Relaxed structures from a DFT study of Cu on In's site at the P core of the Lomer edge dislocation in InP (F-43m)

They can include metastable forms and reference structures, such as a clean host or a free molecule. Learned potentials proposed many of the starting structures, and made any amorphous part.

The defect in the dipole's cell (CuIn279P280), relaxed in r2SCAN:
560
Lattice="20.6708 -20.9767 -2.0937 20.6722 20.9767 2.0832 0 0 16.707" pbc="T T T"
In 9.657 -1.165 -0.072
In 12.388 -1.166 -0.072
In 20.7 -18.757 -0.008
P 18.729 -17.204 -0.005
P 22.863 -17.247 -0.007
In 21.268 -12.768 -0.005
In 25.408 -12.787 -0.005
In 17.213 -12.659 -0.005
In 13.132 -12.465 -0.004
P 23.351 -11.257 -0.005
P 27.558 -11.332 -0.004
P 19.281 -11.201 -0.004
P 11.022 -11.106 -0.005
P 15.232 -11.111 -0.007
In 8.939 -6.948 -0.012
In 13.104 -6.947 -0.013
In 17.204 -6.841 -0.005
In 21.22 -6.74 -0.005
In 25.391 -6.717 -0.003
In 29.67 -6.576 0.004
In 33.714 -6.573 0.005
P 11.021 -5.572 -0.031
P 6.933 -5.446 -0.018
P 15.111 -5.446 -0.019
P 19.131 -5.23 -0.007
P 23.247 -5.223 -0.005
P 27.436 -5.169 0.003
P 35.95 -5.167 0.002
In 1.55 -0.761 -0.002
In 5.701 -0.837 -0.015
In 16.343 -0.837 -0.018
In 20.494 -0.761 -0.006
In 24.712 -0.732 0.004
In 38.676 -0.732 0
In 29.011 -0.732 0.081
In 34.382 -0.729 0.08
P 31.69 -4.941 0.177
P 9.113 -2.641 1.983
P 12.931 -2.642 1.983
In 8.532 2.041 2.047
In 13.513 2.041 2.046
P 20.221 -20.198 2.082
In 23.128 -15.772 2.082
In 19.006 -15.745 2.083
P 25.287 -14.304 2.082
P 21.112 -14.244 2.083
P 17.115 -14.086 2.084
In 19.304 -9.756 2.085
In 23.38 -9.751 2.083
In 27.575 -9.763 2.082
In 31.693 -9.763 2.081
In 11.022 -9.714 2.085
In 15.229 -9.716 2.081
P 8.916 -8.345 2.078
P 13.126 -8.345 2.077
P 17.269 -8.256 2.086
P 21.317 -8.219 2.083
P 25.458 -8.247 2.082
P 29.628 -8.176 2.081
In 11.022 -4.247 2.088
In 7.021 -4.045 2.068
In 15.024 -4.045 2.067
In 18.919 -3.77 2.081
In 23.046 -3.733 2.082
In 27.358 -3.619 2.082
Cu 31.647 -3.596 2.081
In 36.027 -3.614 2.079
P 5.254 -2.277 2.08
P 16.79 -2.277 2.077
P 20.888 -2.219 2.081
P 25.068 -2.209 2.082
P 29.539 -2.24 2.082
P 33.85 -2.232 2.079
P 38.32 -2.208 2.078
In 4.215 2.204 2.074
In 17.83 2.204 2.07
In 22.016 2.219 2.081
In 26.104 2.236 2.082
In 37.285 2.238 2.078
In 29.919 2.733 2.08
In 33.47 2.734 2.08
P 11.022 3.239 2.078
P 6.477 3.618 2.091
P 15.568 3.618 2.089
P 19.853 3.73 2.083
P 23.988 3.772 2.083
P 27.813 4.061 2.081
P 35.575 4.062 2.08
P 31.694 4.455 2.081
In 8.951 8.042 2.085
In 13.093 8.042 2.084
In 17.307 8.189 2.085
In 21.447 8.209 2.084
In 25.502 8.318 2.081
In 29.584 8.511 2.08
P 11.022 9.629 2.088
P 15.157 9.645 2.088
P 19.365 9.719 2.085
P 23.435 9.776 2.083
P 27.483 9.866 2.078
In 25.511 14.135 2.08
In 21.495 14.237 2.083
In 17.324 14.26 2.088
P 23.585 15.746 2.08
P 19.469 15.754 2.084
P 31.689 -4.941 3.984
In 29.011 -0.732 4.082
In 34.38 -0.729 4.079
In 20.699 -18.758 4.171
P 18.725 -17.207 4.171
P 22.861 -17.248 4.171
In 21.268 -12.769 4.171
In 25.408 -12.788 4.17
In 17.211 -12.657 4.172
In 13.132 -12.466 4.173
P 23.35 -11.257 4.17
P 27.557 -11.332 4.167
P 19.281 -11.202 4.172
P 11.022 -11.108 4.174
P 15.231 -11.108 4.173
In 8.92 -6.97 4.174
In 13.123 -6.969 4.173
In 17.201 -6.837 4.173
In 21.219 -6.74 4.171
In 25.39 -6.717 4.167
In 29.67 -6.576 4.158
In 33.714 -6.573 4.154
P 11.021 -5.613 4.173
P 6.94 -5.433 4.174
P 15.104 -5.433 4.173
P 19.128 -5.228 4.172
P 23.245 -5.223 4.17
P 27.435 -5.169 4.16
P 35.95 -5.167 4.156
In 9.087 -1.526 4.174
In 12.958 -1.525 4.173
In 1.536 -0.767 4.174
In 5.631 -0.835 4.175
In 16.414 -0.835 4.172
In 20.509 -0.767 4.17
In 24.714 -0.733 4.16
In 38.674 -0.732 4.156
P 7.947 0.659 4.174
P 14.098 0.659 4.173
P 3.723 0.776 4.175
P 18.322 0.775 4.172
P 22.495 0.778 4.17
P 26.723 0.825 4.162
P 36.667 0.827 4.159
P 30.577 1.348 4.163
P 32.812 1.349 4.163
In 11.022 4.845 4.174
In 6.665 5.127 4.175
In 15.379 5.127 4.173
In 19.588 5.205 4.172
In 23.711 5.231 4.17
In 27.699 5.491 4.167
In 35.689 5.492 4.166
In 31.694 5.805 4.166
P 8.923 6.464 4.175
P 13.121 6.464 4.174
P 17.429 6.673 4.173
P 21.604 6.733 4.172
P 25.601 6.89 4.17
P 29.591 7.125 4.169
P 33.797 7.125 4.168
In 15.14 11.214 4.173
In 19.336 11.226 4.172
In 23.411 11.221 4.171
In 27.486 11.26 4.166
P 17.257 12.73 4.173
P 25.446 12.721 4.171
P 13.087 12.802 4.173
P 21.398 12.758 4.171
In 19.671 17.244 4.171
In 23.797 17.207 4.168
P 21.829 18.758 4.168
P 29.627 -8.185 6.24
In 27.288 -3.661 6.243
In 36.098 -3.661 6.24
In 31.693 -3.578 6.165
P 29.378 -2.121 6.242
P 34.009 -2.12 6.238
In 26.11 2.236 6.242
In 37.279 2.237 6.239
In 29.917 2.732 6.241
In 33.471 2.732 6.241
P 20.223 -20.202 6.259
In 23.124 -15.772 6.261
In 19.002 -15.747 6.259
P 25.284 -14.305 6.255
P 21.108 -14.244 6.26
P 17.114 -14.086 6.261
In 19.303 -9.756 6.259
In 23.378 -9.752 6.258
In 27.568 -9.772 6.253
In 31.694 -9.777 6.258
In 11.022 -9.714 6.263
In 15.229 -9.716 6.265
P 8.917 -8.345 6.271
P 13.126 -8.345 6.27
P 17.268 -8.256 6.26
P 21.316 -8.219 6.259
P 25.457 -8.247 6.255
In 11.022 -4.248 6.259
In 7.021 -4.046 6.28
In 15.023 -4.046 6.279
In 18.917 -3.771 6.263
In 23.035 -3.737 6.256
P 5.255 -2.277 6.27
P 16.788 -2.276 6.268
P 20.884 -2.218 6.262
P 25.055 -2.204 6.255
P 38.332 -2.203 6.251
In 8.532 2.04 6.302
In 13.513 2.04 6.301
In 4.214 2.203 6.277
In 17.831 2.203 6.273
In 22.017 2.219 6.259
P 11.022 3.239 6.27
P 6.476 3.617 6.259
P 15.569 3.617 6.257
P 19.855 3.729 6.261
P 23.991 3.769 6.258
P 27.815 4.062 6.256
P 35.573 4.063 6.255
P 31.694 4.452 6.252
In 8.951 8.042 6.264
In 13.094 8.042 6.263
In 17.307 8.189 6.26
In 21.447 8.207 6.26
In 25.504 8.319 6.258
In 29.583 8.511 6.257
P 11.022 9.629 6.261
P 15.158 9.645 6.258
P 19.365 9.719 6.26
P 23.435 9.774 6.259
P 27.484 9.868 6.258
In 25.515 14.14 6.258
In 21.496 14.236 6.259
In 17.325 14.26 6.257
P 23.587 15.748 6.259
P 19.47 15.754 6.259
P 9.113 -2.642 6.364
P 12.93 -2.642 6.363
In 20.696 -18.76 8.349
P 22.857 -17.25 8.348
P 18.723 -17.208 8.348
In 21.266 -12.769 8.348
In 25.405 -12.791 8.345
P 23.349 -11.258 8.346
P 27.555 -11.335 8.342
P 19.279 -11.201 8.348
In 21.217 -6.741 8.348
In 25.376 -6.729 8.344
In 29.598 -6.648 8.339
In 33.789 -6.649 8.338
P 23.244 -5.222 8.347
P 27.424 -5.171 8.342
P 35.962 -5.171 8.34
P 31.694 -5.058 8.331
In 24.704 -0.737 8.343
In 28.981 -0.67 8.327
In 34.406 -0.67 8.324
In 38.683 -0.737 8.339
P 22.492 0.775 8.347
P 26.709 0.83 8.343
P 36.679 0.831 8.339
P 30.577 1.369 8.343
P 32.81 1.369 8.343
In 23.714 5.229 8.347
In 27.699 5.491 8.343
In 35.688 5.492 8.342
In 31.694 5.802 8.34
P 17.431 6.672 8.346
P 21.608 6.732 8.348
P 25.602 6.89 8.346
P 29.592 7.124 8.345
P 33.795 7.125 8.344
In 15.147 11.206 8.344
In 19.338 11.224 8.347
In 23.412 11.221 8.346
P 17.258 12.73 8.345
P 25.447 12.721 8.346
P 13.087 12.794 8.331
P 21.399 12.758 8.347
In 19.681 17.24 8.345
In 23.799 17.206 8.35
P 21.831 18.759 8.349
In 17.212 -12.659 8.35
In 13.13 -12.467 8.351
P 11.021 -11.107 8.353
P 15.231 -11.112 8.353
In 8.94 -6.948 8.361
In 13.103 -6.948 8.36
In 17.203 -6.841 8.351
P 11.022 -5.572 8.379
P 6.933 -5.446 8.367
P 15.11 -5.446 8.365
P 19.13 -5.23 8.351
In 9.656 -1.168 8.42
In 12.388 -1.168 8.42
In 1.55 -0.761 8.355
In 5.701 -0.837 8.366
In 16.343 -0.837 8.364
In 20.494 -0.762 8.351
P 7.92 0.631 8.362
P 14.124 0.631 8.361
P 3.745 0.748 8.354
P 18.298 0.748 8.351
In 11.022 4.844 8.367
In 6.661 5.122 8.352
In 15.384 5.122 8.35
In 19.591 5.204 8.35
P 8.92 6.462 8.351
P 13.124 6.462 8.35
In 27.487 11.26 8.35
P 20.224 -20.203 10.437
In 23.124 -15.774 10.436
In 19.003 -15.748 10.438
P 25.28 -14.301 10.435
P 21.108 -14.244 10.436
P 17.114 -14.088 10.438
In 19.303 -9.757 10.437
In 23.376 -9.755 10.436
In 27.557 -9.786 10.435
In 11.022 -9.71 10.443
In 15.226 -9.711 10.44
P 8.918 -8.342 10.448
P 13.125 -8.342 10.447
P 17.27 -8.258 10.44
P 21.317 -8.22 10.437
P 25.455 -8.249 10.435
P 29.622 -8.2 10.434
In 7.048 -4.012 10.447
In 14.996 -4.012 10.447
In 18.916 -3.765 10.44
In 23.034 -3.737 10.437
In 27.28 -3.666 10.435
In 36.107 -3.666 10.433
In 31.694 -3.529 10.434
P 9.071 -2.587 10.449
P 12.972 -2.588 10.449
P 5.245 -2.277 10.445
P 16.798 -2.277 10.443
P 20.889 -2.217 10.438
P 25.056 -2.204 10.436
P 38.33 -2.203 10.432
P 29.371 -2.115 10.435
P 34.016 -2.115 10.433
In 4.207 2.196 10.445
In 17.838 2.196 10.442
In 22.019 2.217 10.438
In 26.11 2.24 10.436
In 37.278 2.24 10.432
In 29.919 2.743 10.434
In 33.469 2.742 10.434
P 11.022 3.224 10.441
P 6.459 3.624 10.44
P 15.585 3.624 10.439
P 19.858 3.726 10.437
P 23.992 3.768 10.436
P 27.814 4.065 10.434
P 35.574 4.066 10.433
P 31.694 4.462 10.434
In 8.947 8.035 10.441
In 13.098 8.035 10.44
In 17.311 8.186 10.435
In 21.45 8.207 10.436
In 25.504 8.317 10.436
In 29.585 8.509 10.435
P 11.022 9.62 10.437
P 15.16 9.642 10.433
P 19.366 9.718 10.435
P 23.436 9.775 10.435
P 27.485 9.864 10.438
In 25.512 14.135 10.437
In 17.34 14.248 10.435
In 21.498 14.235 10.436
P 23.586 15.747 10.438
P 19.472 15.755 10.436
In 11.022 -4.134 10.451
In 8.505 2.037 10.454
In 13.539 2.037 10.453
In 20.697 -18.759 12.527
P 18.724 -17.207 12.526
P 22.858 -17.249 12.525
In 21.268 -12.769 12.524
In 25.405 -12.791 12.526
In 17.213 -12.658 12.527
In 13.133 -12.466 12.528
P 23.35 -11.258 12.525
P 27.556 -11.335 12.527
P 19.281 -11.202 12.526
P 11.022 -11.111 12.528
P 15.232 -11.111 12.526
In 8.944 -6.929 12.528
In 13.1 -6.928 12.527
In 17.198 -6.835 12.526
In 21.217 -6.741 12.526
In 25.376 -6.728 12.526
In 29.599 -6.648 12.53
In 33.789 -6.649 12.529
P 11.021 -5.552 12.528
P 6.931 -5.438 12.528
P 15.112 -5.438 12.527
P 19.131 -5.23 12.526
P 23.244 -5.222 12.526
P 27.425 -5.171 12.528
P 35.962 -5.171 12.526
P 31.694 -5.057 12.537
In 9.652 -1.212 12.528
In 12.391 -1.213 12.529
In 1.553 -0.762 12.531
In 5.712 -0.833 12.529
In 16.331 -0.833 12.527
In 20.491 -0.762 12.527
In 24.703 -0.737 12.529
In 28.981 -0.67 12.543
In 34.406 -0.67 12.541
In 38.684 -0.737 12.525
P 7.935 0.622 12.529
P 14.109 0.622 12.527
P 3.747 0.745 12.53
P 18.296 0.745 12.526
P 22.491 0.773 12.526
P 26.709 0.83 12.529
P 36.678 0.831 12.524
P 30.577 1.369 12.525
P 32.811 1.369 12.524
In 11.022 4.834 12.528
In 6.656 5.125 12.528
In 15.389 5.125 12.526
In 19.592 5.203 12.525
In 23.713 5.228 12.526
In 27.699 5.491 12.526
In 35.689 5.491 12.524
In 31.694 5.802 12.528
P 8.92 6.458 12.528
P 13.124 6.458 12.527
P 17.435 6.675 12.526
P 21.608 6.732 12.524
P 25.601 6.889 12.524
P 29.592 7.123 12.524
P 33.796 7.123 12.523
In 11.023 11.185 12.527
In 15.159 11.191 12.526
In 19.34 11.221 12.525
In 23.412 11.22 12.524
In 27.489 11.265 12.525
P 17.261 12.727 12.526
P 25.445 12.719 12.525
P 13.094 12.776 12.527
P 21.399 12.757 12.525
In 19.682 17.24 12.526
In 23.8 17.211 12.527
P 21.827 18.759 12.525
P 20.224 -20.201 14.614
In 23.126 -15.771 14.611
In 19.006 -15.746 14.614
P 25.285 -14.304 14.615
P 21.11 -14.242 14.613
P 17.115 -14.087 14.614
In 19.305 -9.757 14.614
In 23.379 -9.752 14.614
In 27.568 -9.772 14.617
In 31.694 -9.777 14.61
In 11.022 -9.71 14.613
In 15.227 -9.711 14.612
P 8.918 -8.342 14.608
P 13.125 -8.342 14.607
P 17.271 -8.258 14.613
P 21.318 -8.219 14.614
P 25.458 -8.247 14.616
P 29.628 -8.184 14.629
In 11.022 -4.134 14.605
In 7.048 -4.012 14.608
In 14.996 -4.012 14.608
In 18.916 -3.765 14.612
In 23.036 -3.735 14.616
In 27.289 -3.66 14.627
In 36.097 -3.66 14.625
P 9.071 -2.587 14.608
P 12.972 -2.587 14.608
P 5.245 -2.278 14.613
P 16.798 -2.278 14.61
P 20.889 -2.218 14.614
P 25.057 -2.203 14.617
P 38.33 -2.203 14.613
P 29.379 -2.121 14.628
P 34.008 -2.119 14.628
In 8.506 2.038 14.602
In 13.539 2.038 14.601
In 4.207 2.197 14.614
In 17.838 2.197 14.611
In 22.019 2.218 14.615
In 26.11 2.235 14.63
In 37.279 2.237 14.625
In 29.918 2.731 14.627
In 33.471 2.732 14.627
P 11.022 3.225 14.614
P 6.459 3.625 14.617
P 15.585 3.624 14.615
P 19.858 3.727 14.614
P 23.992 3.768 14.614
P 27.815 4.061 14.613
P 35.573 4.062 14.612
P 31.694 4.452 14.615
In 8.947 8.035 14.615
In 13.098 8.035 14.614
In 17.31 8.186 14.616
In 21.448 8.207 14.613
In 25.503 8.318 14.613
In 29.583 8.51 14.612
P 11.022 9.62 14.618
P 15.16 9.642 14.619
P 19.365 9.719 14.615
P 23.434 9.775 14.612
P 27.483 9.865 14.611
In 25.518 14.142 14.612
In 17.34 14.248 14.617
In 21.499 14.236 14.614
P 23.584 15.746 14.613
P 19.471 15.755 14.615
In 31.694 -3.577 14.703
P 7.92 0.632 16.695
P 14.124 0.632 16.693
P 3.747 0.749 16.704
P 18.298 0.749 16.701
P 22.491 0.775 16.702
P 26.722 0.824 16.71
P 36.668 0.827 16.705
P 30.578 1.347 16.705
P 32.813 1.349 16.705
In 11.022 4.844 16.688
In 6.662 5.122 16.705
In 15.383 5.122 16.703
In 19.59 5.205 16.701
In 23.711 5.23 16.702
In 27.698 5.49 16.702
In 35.69 5.491 16.701
In 31.694 5.804 16.701
P 8.921 6.462 16.705
P 13.124 6.462 16.704
P 17.43 6.673 16.706
P 21.606 6.734 16.702
P 25.6 6.889 16.7
P 29.591 7.124 16.7
P 33.797 7.124 16.699
In 15.147 11.206 16.709
In 19.337 11.225 16.704
In 23.411 11.22 16.701
In 27.489 11.266 16.698
P 17.258 12.73 16.707
P 25.444 12.719 16.698
P 13.087 12.794 16.723
P 21.398 12.757 16.702
In 19.68 17.242 16.705
In 23.799 17.211 16.699
P 21.827 18.759 16.701
